Calculated properties

otherwise H-terminated Si(001)-2×1, band of the antisymmetric Si-H stretch of SiH2 bonded to Cl and Si (one mode per cell) at the reacting site after the step SiH2Cl2(g) → SiH2Cl* + Cl* (at the two atoms of one dimer (bare Si and bare Si)), in-plane cell area of 2.4 nm² by rev-vdW-DF2 (remark: the product may have lower forms) => wave number (harmonic) 2147 cm⁻¹